Y-Pd-Bi compound YPd<sub>2</sub>Bi (P4/mmm), P4/mmm order with 67% unlike pairs; MGGAC (remark: doubtful); density of states N(E) averaged over approximately E<sub>F</sub> ± 0.4 eV: 0.479 states/eV per atom
Ge<sub>3</sub>SeTe<sub>2</sub> (Pmmn); HSE06; calculated min. direct gap: 0.717 eV